Calculated properties

wurtzite AlN in P63mc, Mo on Al's site, charge +2, spin 1/2, about Cs symmetry, nucleus: Al with 4 N at 1.85 to 1.95 Å, 3.17 Å from the atom with the most spin, mean of 2 alike by r2SCAN on HSE06 geometries => quadrupole coupling eQVzz/h of ²⁷Al 8.03 MHz, net spin on the atom (in its Voronoi cell) 0.007 electrons